Task: estimate the HSE06-D3(BJ)//r2SCAN+rVV10 with a ωB97M-V cluster correction result for the etch step (*O)(*Si)(*SiH)SiF + HF(g) → (*Si)(*SiH)SiF2···*OH (HF adding across the Si-O back bond; O inserted in one of its back bonds) on Si(100)(2×1) with two H atoms per dimer (one on each Si) (1.18 nm² cell) (remark: r2SCAN+rVV10 missed its lab check on barriers).
Answer: activation barrier (from the adsorbed state) 1.20 eV, transition-state energy (relative to the separated reactants) 0.85 eV and reverse barrier 0.39 eV

Q: What does HSE06-D3(BJ)//r2SCAN+rVV10 give for the etch step (*O)3SiH + HF(g) + HF(g) → (*O)2SiHF + *OH + HF(g) (HF breaking the Si-O back bond, with a second HF as the proton's relay) on α-cristobalite SiO2(101) with 4.9 Si-H per nm² (1.63 nm² cell) (remark: r2SCAN+rVV10 missed its lab check on barriers)?
A: The activation barrier (from the adsorbed state) is 0.96 eV, the transition-state energy (relative to the separated reactants) is 0.29 eV, the reverse barrier (from the adsorbed products) is 0.49 eV and the overall barrier (largest rise from any state to a later one, desorption included) is 0.96 eV.